DFT results

## bismuth selenide [#62], (010) surface, 4.1 Å film
HSE06@PBE results
theoretical energy gap: 1.73 eV
experiment: bulk Bi2Se3 (phase not stated): band gap = 0.3 eV (approximate value)

## MgO [Fm-3m], Sb substituting for Mg, 1 in 16
SevenNet-l3i5 (machine-learned potential) results
energy of substitution: 7.95 eV